Computed values

r2SCAN+rVV10 predicts that Nb on In's site in zinc-blende InP (F-43m) has a closest niobium–phosphorus distance, charge state +2 of 2.41 Å, an off-center displacement of Nb (charge state +2) of 0.06 Å, a closest niobium–phosphorus distance, charge state +1 of 2.45 Å, an off-center displacement of Nb (charge state +1) of 0.06 Å, a closest niobium–phosphorus distance, charge state 0 of 2.47 Å and an off-center displacement of Nb (charge state 0) of 0.05 Å.
rev-vdW-DF2//r2SCAN+rVV10 predicts that formerly bare MgO(100) after exchanging 2.8 O per nm² for Cl at 2 Cl per O (A = 1.41 nm² per surface cell) (remark: a rebuilt layer, which a real surface needn't reach) has a change in vacuum level on surface modification, aligned to the potential in the slab interior of 2.23 eV.
HSE06-D3//r2SCAN+rVV10 gives HfCl₄/α-cristobalite SiO₂(101), single-silanol density 4.9 nm⁻² (adsorbed without dissociation, 0.61/nm²) (remark: the same calculation in r2SCAN+rVV10 missed its lab check) an E_slab+ads − E_slab − E_ads,free of -1.22 eV.
PBE0-D3(BJ)//ωB97X-D3(BJ) predicts that the NF₂⁻ + NF₂ channel of DEA to gaseous N₂F₄ (parent molecule: tetrafluorohydrazine) (remark: not checked against measurements) has a 0 K thermochemical limit for the reaction of -0.21 eV.
rev-vdW-DF2 predicts that bond scission in adsorbed CH₃NH₂ yielding CH₂NH₂* + H* on the Ni/Si termination of NiSi(010) (Miller indices for b < a < c) has a length of the breaking C-H bond in the transition state of 1.60 Å, an absolute value of the transition-state imaginary frequency, frozen slab of 969 1/cm, a q_ads(TS), net Bader charge of -0.26 e and a ΔE_ZPE‡ for the forward reaction of -0.16 eV.
rev-vdW-DF2 with HSE06 band edges predicts that a Mg interstitial defect in ferroelectric lithium tantalate (R3c) (atoms exchanged with reservoirs of the pure elements) (remark: a lower state may be missing; the guest may have taken a host atom's site; not checked against measurements) has a midgap formation energy of -3.63 eV and a stable charge state q at midgap EF of 2 e.
scalar-relativistic r2SCAN predicts that the Cu–Cs pair (neutral atoms, isolated) (lowest state found, V(r)/(Z_1Z_2e²/4πε_0r)) (remark: not checked against measurements) has a screening function of the repulsive pair potential at 0.3 Å of 0.125, a screening function of the repulsive pair potential at 0.35 Å of 0.0979, a screening function of the repulsive pair potential at 0.45 Å of 0.0624, a screening function of the repulsive pair potential at 0.5 Å of 0.0495, a screening function of the repulsive pair potential at 0.6 Å of 0.0327 and a screening function of the repulsive pair potential at 0.7 Å of 0.0225.
DFT-HSE06 gives a Mg-for-Pb substitution in orthorhombic PZO (Wyckoff site 4g, coordinated by 4 O atoms, average bond length 2.50 Å) a closest magnesium–oxygen distance, charge state +2 of 2.00 Å, an off-center displacement of Mg (charge state +2) of 0.51 Å, a closest magnesium–oxygen distance, charge state 0 of 1.99 Å, an off-center displacement of Mg (charge state 0) of 0.53 Å, a closest magnesium–oxygen distance, charge state -2 of 2.03 Å and an off-center displacement of Mg (charge state -2) of 0.53 Å.
r2SCAN+rVV10//rev-vdW-DF2 gives surface-bound SiH₂F on silicon-terminated NiSi₂(111) (remark: the same calculation in rev-vdW-DF2 missed its lab check) a reaction energy to form it from the gases HF, SiH₄ and H₂ of -1.89 eV.
ωB97M(2) with measured sublimation enthalpies predicts that the reaction IrH(PF3)4(g) + 9/2 H2O2(g) → Ir(s) + 4 POF3(g) + 5 H2O(g) (remark: the same calculation in ωB97M-V missed its lab check) has a ΔH(298 K) of reaction of -15.14 eV.
HISS predicts that a N self-interstitial in beta-silicon nitride (N↑ − N↓ equivalent to 1 μB at q = 0 and 0 μB at q = -1, higher-lying local minimum at q = -1) (remark: this method missed its lab check) has an acceptor ionization energy (0/1-) of 3.39 eV and a transition level ε(0/1-) measured down from the CBM of 3.24 eV.
ωB97M-V//ωB97X-D3(BJ) gives the gas-phase dissociative electron attachment e⁻ + MoMeCl3 → MoMeCl2⁻ + Cl (remark: not checked against measurements) a 0 K thermochemical limit for the reaction of 1.58 eV.